According to r²SCAN, HfZr₂TiPt₄ [P1, triclinic] has a heat of formation of -1.14 eV/atom. According to r²SCAN, TiWB₂ [Amm2, orthorhombic] has a heat of formation of -0.82 eV/atom. At the r2SCAN+rVV10 level, RbPrZnS3 [Pnma] shows a heat of formation of -1.71 eV/atom. According to rev-vdW-DF2, Li4(O2)F2 [P63/mmc] has a heat of formation of -2.29 eV/atom. According to HSE06+D3, InGaSe₂ [P6₃mc, hexagonal] has a heat of formation of -0.61 eV/atom. At the GGA-PBEsol level, Sc₆O₅N [P-3m1, trigonal] shows a heat of formation of -2.93 eV/atom. According to r²SCAN, YThH4 [P4/mmm] has a heat of formation of -0.69 eV/atom. According to HSE, GeSi₇C₈ [P6₃mc, hexagonal] has a heat of formation of -0.19 eV/atom. Experiment gives GaP (F-43m) a formation enthalpy of -100.4 kJ/mol (zincblende, 298.15 K). At the r²SCAN level, zinc-blende GaP [F-43m] shows a heat of formation of -0.53 eV/atom. At the r²SCAN level, MgTiVB₂N₂ [R3m, rhombohedral] shows a heat of formation of -1.11 eV/atom. At the r²SCAN level, KHg₂NbMo₂Te₂Se₄ [Cm, monoclinic] shows a heat of formation of -0.68 eV/atom. According to r2SCAN+rVV10, Tl₂PdAs₄Se₈ [C2/c, monoclinic] has a heat of formation of -0.21 eV/atom. At the r2SCAN+U level, NiF₃ [C2/c, monoclinic] shows a heat of formation of -1.83 eV/atom. According to r2SCAN+U, IrV7O16 [Cmmm] has a heat of formation of -2.27 eV/atom. At the r2SCAN+U level, MgCoMnF₆ [P4₂nm, tetragonal] shows a heat of formation of -3.05 eV/atom. According to r2SCAN+U, HgNiMn2O6 [R3] has a heat of formation of -1.41 eV/atom. At the r2SCAN+U level, AlWO₄ [Cmmm, orthorhombic] shows a heat of formation of -2.66 eV/atom. At the r²SCAN level, Ca₆NiIn [P2₁/m, monoclinic] shows a heat of formation of -0.15 eV/atom. According to r2SCAN+U, Gd₂NpO₆ [Immm, orthorhombic] has a heat of formation of -3.47 eV/atom. At the r²SCAN level, Fe₂Co₂NiAl [P-3m1, trigonal] shows a heat of formation of -0.30 eV/atom. At the r²SCAN level, Ni₃CdZn₂Al₁₂ [I4₁/amd, tetragonal] shows a heat of formation of -0.22 eV/atom. At the HSE level, LiGa₃N₃H [P3m1, trigonal] shows a heat of formation of -0.49 eV/atom. At the r²SCAN level, InSnO₂ [I4mm, tetragonal] shows a heat of formation of -1.20 eV/atom. According to r2SCAN+rVV10, Sc₅W₃IrHg [R3m, rhombohedral] has a heat of formation of 0.07 eV/atom. At the r²SCAN level, Nb2GaN [P63/mmc] shows a heat of formation of -0.69 eV/atom. According to r²SCAN, Ag3Au3In [Imm2] has a heat of formation of -0.08 eV/atom. According to r2SCAN+rVV10, RbPbF₃ [R3c, rhombohedral] has a heat of formation of -2.71 eV/atom. According to r²SCAN, LiSc3C [Pm-3m] has a heat of formation of -0.22 eV/atom. According to r2SCAN+rVV10, W₁₅Te₆Se₁₀S₁₄ [P-6, hexagonal] has a heat of formation of -0.63 eV/atom. According to r²SCAN, Li₂NiPt₃ [P-62m, hexagonal] has a heat of formation of -0.40 eV/atom. At the vdW-DF3-opt2 level, GeTe₃ [R-3m, rhombohedral] shows a heat of formation of 0.01 eV/atom. At the r2SCAN+rVV10 level, Mg₄SbBr₅ [I4₁/amd, tetragonal] shows a heat of formation of -1.31 eV/atom.